r2SCAN meta-GGA predicts that Y₃PtGe₂ in Pnma has an enthalpy of formation of -1.1 eV atom⁻¹.
r2SCAN+U predicts that BaMn₂Ru₄O₁₁ in C2/c has a 2p-projected electron count per O site in the occupied bands of 4.9 and an O 2p-band center vs. EF (occupied states) of -4.93 eV.
r2SCAN meta-GGA gives MoFeIr₆ in P4/mmm a calculated Eg^SOC of 0.00 eV.
r2SCAN meta-GGA predicts that Sc2NiRh in Fm-3m has a mean atoms-in-molecules (AIM) charge on Sc of 1.53 e, a mean atoms-in-molecules (AIM) charge on Ni of -1.18 e and a mean atoms-in-molecules (AIM) charge on Rh of -1.89 e.
r2SCAN meta-GGA gives LiScCr₂O₈ in I4̄m2 an average volume per atom of 11 A^3/atom.
r2SCAN meta-GGA predicts that Mg4Pt2GeSi in P-6m2 has a product of resistivity and electron mean free path along the least favourable axis of 72.3 ×10⁻¹⁶ Ω m².
r2SCAN meta-GGA gives Au2AlBi in R-3m a product of resistivity and electron mean free path along the least favourable axis of 11.1 ×10⁻¹⁶ Ω m².
r2SCAN meta-GGA gives V₄Mn₅Si in P4/mmm a principal component of the electric field gradient at the silicon site of -2.20 ×10²¹ V/m² and a Si quadrupolar asymmetry parameter ηQ of 0.00.
r2SCAN meta-GGA gives Zr₃CoIr₂Al₃ in P6̄2m a magnitude of the Co quadrupole coupling constant of 52.8 MHz, a highest pure quadrupole resonance frequency of cobalt of 11.3 MHz, a principal component of the electric field gradient at the aluminum site of 0.59 ×10²¹ V/m², an Al quadrupolar asymmetry parameter ηQ of 0.38, a magnitude of the Al quadrupole coupling constant of 2.10 MHz and a highest pure quadrupole resonance frequency of aluminum of 0.615 MHz.
r2SCAN+U+rVV10 predicts that Mo₂Br₈Cl in C2/m has an average volume of molybdenum atoms by Bader partitioning of 13.5 Å³, an average volume of bromine atoms by Bader partitioning of 36.1 Å³ and an average volume of chlorine atoms by Bader partitioning of 29.5 Å³.
r2SCAN meta-GGA predicts that Ca₂AlO₃F in P4/nmm has an average volume per atom of 12 A^3/atom.
r2SCAN meta-GGA predicts that PbCrPa₂O₈ in Cmmm has a magnetic moment of 0.0 μ_B/atom.
r2SCAN meta-GGA gives BaSrBiInO₆ in F4̄3m a 5p-projected electron count per Ba site in the occupied bands of 5.9, a band center ε_5p − E_VBM of occupied Ba states of -10.40 eV, a 6s-projected electron count per Bi site in the occupied bands of 0.9, a band center ε_6s − E_VBM of occupied Bi states of -8.51 eV, a 6p-projected electron count per Bi site in the occupied bands of 1.1 and a band center ε_6p − E_VBM of occupied Bi states of -3.88 eV.
r2SCAN meta-GGA gives La2GaSi3 in Imm2 a 11 component of the elastic stiffness tensor in Voigt notation of 118 GPa, a 12 component of the elastic stiffness tensor in Voigt notation of 51.3 GPa, a 13 component of the elastic stiffness tensor in Voigt notation of 61.3 GPa, a 22 component of the elastic stiffness tensor in Voigt notation of 111 GPa, a 23 component of the elastic stiffness tensor in Voigt notation of 53.8 GPa and a 33 component of the elastic stiffness tensor in Voigt notation of 174 GPa.
r2SCAN+rVV10 predicts that Na₂TlAsBr₆ in R3 has a principal component of the electric field gradient at the thallium site of 2.53 ×10²¹ V/m², a Tl quadrupolar asymmetry parameter ηQ of 0.00 and a principal component of the electric field gradient at the arsenic site of 0.00 ×10²¹ V/m².
r2SCAN meta-GGA predicts that Mg₂Rh₂Ge₃ in C2/m has an Im ε_inter at ħω = 0.5 eV of 44, an Im ε_inter at ħω = 0.75 eV of 32, an Im ε_inter at ħω = 1 eV of 26, an Im ε_inter at ħω = 1.25 eV of 18, an Im ε_inter at ħω = 1.5 eV of 15 and an Im ε_inter at ħω = 2 eV of 16.